* β-Ga2O3 in No. 12, Mo on the Ga site (Mo_Ga), Ga site in a shell of 6 O, mean radius 2.00 Å, charge states +2 and +1 with net moments of 1 μB and 2 μB respectively: r2SCAN (remark: the host also self-traps holes; such energies were too low in their lab check) vertical PL energy, valence band hole captured by the defect at q = +1 0.52 eV, vertical photoionisation energy for hole release from charge state +2 2.33 eV
* 4H-CSi in No. 186, vanadium on the Si site paired with a C vacancy defect, on the hexagonal site of C and the quasi-cubic site of Si, magnetic moment 0 μB at charge -1 and 1 μB at charge -2, metastable configuration at charge -1: HSE06 (remark: may be a broken-symmetry spin state; a lower electronic state was found; such energies were too low in their lab check) vertical emission energy for radiative electron capture at charge state -1 0.50 eV, vertical photoionisation energy for electron release from charge state -2 1.34 eV, vertical PL energy, valence band hole captured by the defect at q = -2 1.80 eV, vertical photoionisation energy for hole release from charge state -1 2.64 eV
* C in Fd-3m, N on C's site next to a vacancy of C, net spin 1 μB at charge 0 and 2 μB at charge -1: HSE06 (remark: may be a broken-symmetry spin state; such energies were too low in their lab check) vertical emission energy for radiative electron capture at charge state 0 2.59 eV, vertical photoionisation energy for electron release from charge state -1 2.80 eV, vertical PL energy, valence band hole captured by the defect at q = -1 2.50 eV, vertical photoionisation energy for hole release from charge state 0 2.70 eV
* monoclinic GaInO4Zn in No. 10, W on the In site paired with F in an interstitial position (W_In–F_i), ordered cation arrangement, at the In site with 6 O nearest neighbours, mean distance 2.19 Å, net magnetization 0 μB in charge state +2 and 1 μB in charge state +1, metastable structure in charge state +1: HISS (remark: such values missed their lab check) vertical emission energy for radiative electron capture at charge state +2 0.10 eV, vertical photoionisation energy for electron release from charge state +1 2.46 eV, vertical PL energy, valence band hole captured by the defect at q = +1 1.58 eV, vertical photoionisation energy for hole release from charge state +2 3.95 eV
* 2H-AlN, Co on the Al site (Co_Al), N↑ − N↓ equivalent to 4 μB at q = 0 and 3 μB at q = -1: HSE06 (remark: such energies were too low in their lab check) vertical emission energy for radiative electron capture at charge state 0 2.83 eV, vertical photoionisation energy for electron release from charge state -1 4.15 eV, vertical PL energy, valence band hole captured by the defect at q = -1 1.44 eV, vertical photoionisation energy for hole release from charge state 0 2.76 eV
* alpha-quartz SiO2 in P3221, Al on Si's site next to interstitial H, net spin 1 μB at charge +1 and 0 μB at charge 0: DD-r2SCAN (remark: such values missed their lab check) vertical emission energy for radiative electron capture at charge state +1 6.95 eV, vertical photoionisation energy for electron release from charge state 0 10.24 eV, vertical PL energy, valence band hole captured by the defect at q = 0 0.35 eV, vertical photoionisation energy for hole release from charge state +1 3.63 eV
* diamond cubic Si in No. 227, substitutional Sb impurity paired with a substitutional Zn impurity (Sb_Si–Zn_Si), N↑ − N↓ equivalent to 1 μB at q = 0 and 0 μB at q = -1: HSE06 (remark: such energies were too low in their lab check) vertical emission energy for radiative electron capture at charge state 0 0.69 eV, vertical photoionisation energy for electron release from charge state -1 0.93 eV, vertical PL energy, valence band hole captured by the defect at q = -1 0.21 eV, vertical photoionisation energy for hole release from charge state 0 0.44 eV
* monoclinic ZrO2 in P21/c, Se on O's site, on the O site with 3 Zr neighbours at a mean 2.09 Å, net spin 1 μB at charge +3 and 0 μB at charge +2: r2SCAN (remark: it has rearranged away from the named sites; one charge is never the lowest (negative U); such energies were too low in their lab check) vertical emission energy for radiative electron capture at charge state +3 2.52 eV
* monoclinic HfO2, Si on the Hf site paired with W on the Hf site (Si_Hf–W_Hf), spin magnetic moments of 1 and 2 μB in charge states -1 and -2, respectively, metastable in charge state -2: HISS (remark: may be a broken-symmetry spin state; the host also self-traps holes; such values missed their lab check) vertical PL energy, valence band hole captured by the defect at q = -2 4.51 eV
* tetragonal O3SrTi in No. 140, Re on the Ti site (Re_Ti), N↑ − N↓ equivalent to 0 μB at q = +3 and 1 μB at q = +2: HISS (remark: depends on the cell's size; may include a distortion of the host itself; such values missed their lab check) vertical emission energy for radiative electron capture at charge state +3 0.74 eV, vertical photoionisation energy for electron release from charge state +2 2.85 eV, vertical PL energy, valence band hole captured by the defect at q = +2 1.21 eV, vertical photoionisation energy for hole release from charge state +3 3.31 eV
* zinc blende GeSi, Ga on the Si site paired with a Ge vacancy defect (Ga_Si–Vac_Ge), ordered alloy, total magnetic moment 1 μB for q = 0 and 2 μB for q = -1: HISS (remark: the same atoms are lower as another defect; the spin is unsure; such values missed their lab check) vertical emission energy for radiative electron capture at charge state 0 0.56 eV, vertical photoionisation energy for electron release from charge state -1 0.92 eV, vertical PL energy, valence band hole captured by the defect at q = -1 0.43 eV, vertical photoionisation energy for hole release from charge state 0 0.79 eV
* zinc blende GaP, Zr on the Ga site (Zr_Ga), N↑ − N↓ equivalent to 0 μB at q = +1 and 1 μB at q = 0: HSE06 (remark: such energies were too low in their lab check) vertical emission energy for radiative electron capture at charge state +1 0.85 eV, vertical photoionisation energy for electron release from charge state 0 1.06 eV, vertical PL energy, valence band hole captured by the defect at q = 0 1.20 eV, vertical photoionisation energy for hole release from charge state +1 1.41 eV